According to ωB97M-V/SMD//B3LYP-D4, the aqueous oxidation of the SiF-Si back bond at a corner site of an H-capped Si10 cluster modelling silicon (111), by H2O2 with HCl (3 further explicit waters, etchant at 1 mol/L, its parts already together, multistep oxidation) (remark: this method missed its lab check; in ωB97M-V/SMD it lies below a neighboring minimum, so is no barrier from that side) has a Gibbs energy of the first transition state relative to the separated reactants (Si-O forms and H transfer, 25 °C) of 88.8 kJ/mol.

At the r²SCAN-D4/SMD//B3LYP-D4 level, the aqueous cleavage of the Ge-O bond of GeF3-OSiH3 (a cluster model of SiGe's oxide) by HF (3 further explicit waters, etchant at 1 mol/L, associative path) (remark: this method missed its lab check; no saddle was found, so a constrained structure stands in for it) shows a Gibbs energy of the first transition state relative to the separated reactants (Ge-F forms and 2 H transfers, 25 °C) of 26.3 kJ/mol.

At the LC-ωPBE-D3(BJ)/SMD//B3LYP-D4 level, HCl-mediated Sc–O bond scission in the Sc2O3 model cluster Sc(OH)F(H2O)-OSc(OH)2(H2O) in water (3 further explicit waters, etchant at 1 mol/L, its parts already together, a path on which the metal first binds the new group) (remark: this method missed its lab check; includes the metal's uptake of water; the metal may hold too few waters; forms with a further bridge, which can be much lower, were left out) shows a Gibbs energy of the first transition state relative to the separated reactants (Sc-Cl forms, 25 °C) of -97.9 kJ/mol, a Gibbs energy of the intermediate relative to the separated reactants (with the bond whole and a new group other than water on the metal, 25 °C) of -133.1 kJ/mol and a Gibbs energy of the second transition state relative to the separated reactants (Sc-O breaks, 25 °C) of -82.2 kJ/mol.

At the PBE0-D3(BJ)/SMD//B3LYP-D4 level, the aqueous oxidation of the Si-Si bond of SiF3-SiH2SiH3 (a cluster model of silicon) by HO2⁻ (3 further explicit waters, etchant at 1 mol/L, multistep oxidation) (remark: this method missed its lab check; no saddle was found, so a constrained structure stands in for it) shows a Gibbs energy of the first transition state relative to the separated reactants (Si-O forms and H transfer, 25 °C) of 23.2 kJ/mol.

At the LC-ωPBE-D3(BJ)/SMD//B3LYP-D4 level, aqueous-phase Hf–O bond breaking by H3PO4 in the Hf(OH)3-OTi(OH)3 cluster modelling doped or mixed-composition HfO2 (3 further explicit waters, etchant at 1 mol/L, a path on which the metal first binds the new group) (remark: this method missed its lab check; includes the metal's uptake of water; the metal may hold too few waters; forms with a further bridge, which can be much lower, were left out) shows a Gibbs energy of the first transition state relative to the separated reactants (Hf-O forms, 25 °C) of -41.9 kJ/mol, a Gibbs energy of the second transition state relative to the separated reactants (H transfer, 25 °C) of -68.0 kJ/mol, a Gibbs energy of the second intermediate relative to the separated reactants (with the bond whole and a new group other than water on the metal, 25 °C) of -103.1 kJ/mol and a Gibbs energy of the third transition state relative to the separated reactants (Hf-O breaks, 25 °C) of -43.3 kJ/mol.

According to ωB97M-V/SMD//B3LYP-D4, the aqueous oxidation of the Si-Si bond of SiH(SiH3)F-SiH3 (a cluster model of silicon) by H2O2 with HF (3 further explicit waters, etchant at 1 mol/L, its parts already together, multistep oxidation) (remark: this method missed its lab check; in ωB97M-V/SMD it lies below a neighboring minimum, so is no barrier from that side) has a Gibbs energy of the first transition state relative to the separated reactants (Si-O forms and H transfer, 25 °C) of 40.8 kJ/mol.

According to r²SCAN-D4/SMD//B3LYP-D4, the aqueous cleavage of the Si-Ge bond of Si(GeH3)(OH)2-GeH3 (a cluster model of SiGe) by HF with HCl (3 further explicit waters, etchant at 1 mol/L, its parts already together, associative path) (remark: this method missed its lab check) has a Gibbs energy of the first transition state relative to the separated reactants (Si-F forms and H transfer, 25 °C) of 54.5 kJ/mol, a Gibbs energy of the first intermediate relative to the separated reactants (adduct, 25 °C) of 23.1 kJ/mol, a Gibbs energy of the second intermediate relative to the separated reactants (adduct, 25 °C) of 50.6 kJ/mol, a Gibbs energy of the third transition state relative to the separated reactants (Si-Ge breaks, 25 °C) of 72.0 kJ/mol and a Gibbs energy of the third intermediate relative to the separated reactants (with the bond broken and a new group on the center, 25 °C) of 52.0 kJ/mol.

At the r²SCAN-D4/SMD//B3LYP-D4 level, OH⁻-induced rupture of the Si–C bond of SiF3-CH2CH2SiH3 (a molecular model of SiC or SiCO) in aqueous media (3 further explicit waters, etchant at 1 mol/L, associative path) (remark: this method missed its lab check; no saddle was found, so a constrained structure stands in for it) shows a Gibbs energy of the first transition state relative to the separated reactants (Si-O forms and H transfer, 25 °C) of 33.6 kJ/mol.

At the PBE0-D3(BJ)/SMD//B3LYP-D4 level, the aqueous cleavage of the Ga-O bond of [Ga(OH)3-OSi(OH)3]⁻ (a cluster model of a silicate of Ga) by HF with H3O⁺ (3 further explicit waters, etchant at 1 mol/L, its parts already together, a path on which the metal first binds the new group) (remark: this method missed its lab check; includes the metal's uptake of water; the metal may hold too few waters; forms with a further bridge, which can be much lower, were left out) shows a Gibbs energy of the first transition state relative to the separated reactants (Ga-F forms, 25 °C) of -25.0 kJ/mol.

At the DLPNO-CCSD(T)/CBS//B3LYP-D4 plus ωB97M-V/SMD solvation level, the aqueous oxidation of the Ge-Si bond of GeH2(OH)-SiH3 (a cluster model of SiGe) by ClO⁻ (3 further explicit waters, etchant at 1 mol/L, multistep oxidation) (remark: this method missed its lab check; no saddle was found, so a constrained structure stands in for it) shows a Gibbs energy of the first transition state relative to the separated reactants (Ge-O forms, 25 °C) of 42.8 kJ/mol.

At the PBE0-D3(BJ)/SMD//B3LYP-D4 level, Ge-Si bond oxidation in an aqueous medium with H2O2 as the oxidizing agent (SiGe represented by a Ge(SiH3)(OH)2-SiH3 cluster) (6 further explicit waters, etchant at 1 mol/L, multistep oxidation) (remark: this method missed its lab check; in ωB97M-V/SMD it lies below a neighboring minimum, so is no barrier from that side) shows a Gibbs energy of the first transition state relative to the separated reactants (Si-O forms and 2 H transfers, 25 °C) of 67.9 kJ/mol and a Gibbs energy of the second transition state relative to the separated reactants (H transfer, 25 °C) of 73.5 kJ/mol.

At the ωB97M-V/C-PCM//B3LYP-D4 level, the aqueous oxidation of the Si-As bond of SiH2(OH)-AsH2 (a cluster model of arsenic-doped silicon) by H2O2 with HCl (3 further explicit waters, etchant at 1 mol/L, its parts already together, multistep oxidation) (remark: this method missed its lab check; no saddle was found, so a constrained structure stands in for it) shows a Gibbs energy of the first transition state relative to the separated reactants (Si-O forms, 25 °C) of 49.3 kJ/mol.

According to r²SCAN-D4/SMD//B3LYP-D4, the Si–H bond of the cluster SiH2(NH2)–H (hydrogen-rich nitride/polysilazane model) oxidized by aqueous H2O2 (3 further explicit waters, etchant at 1 mol/L, multistep oxidation) (remark: this method missed its lab check; no saddle was found, so a constrained structure stands in for it) has a Gibbs energy of the first transition state relative to the separated reactants (Si-O forms, 25 °C) of 59.3 kJ/mol.

At the r²SCAN-D4/SMD//B3LYP-D4 level, Si-H scission by HF2⁻ (aq., Si(OSiH3)2(SiH3)-H cluster for native Si oxide) (3 further explicit waters, etchant at 1 mol/L, associative path) (remark: this method missed its lab check) shows a Gibbs energy of the first transition state relative to the separated reactants (Si-F forms and H transfer, 25 °C) of 48.9 kJ/mol, a Gibbs energy of the intermediate relative to the separated reactants (adduct, 25 °C) of 30.8 kJ/mol and a Gibbs energy of the second transition state relative to the separated reactants (Si-H breaks and H transfer, 25 °C) of 48.2 kJ/mol.

At the LC-ωPBE-D3(BJ)/SMD//B3LYP-D4 level, Si-Ge bond oxidation in an aqueous medium with H2O2 as the oxidizing agent (SiGe represented by a Si(OH)3-Ge(SiH3)3 cluster) (3 further explicit waters, etchant at 1 mol/L, multistep oxidation) (remark: this method missed its lab check; in ωB97M-V/SMD it lies below a neighboring minimum, so is no barrier from that side) shows a Gibbs energy of the first transition state relative to the separated reactants (Si-O forms and H transfer, 25 °C) of 70.8 kJ/mol.

According to ωB97M-V/SMD//B3LYP-D4, the aqueous cleavage of the Si-Si bond of Si(SiH3)3-SiH3 (a cluster model of silicon) by F⁻ with NH4⁺ (3 further explicit waters, etchant at 1 mol/L, its parts already together, direct path with no adduct) (remark: this method missed its lab check; no saddle was found, so a constrained structure stands in for it) has a Gibbs energy of the first transition state relative to the separated reactants (Si-F forms and Si-Si breaks, 25 °C) of 130.9 kJ/mol.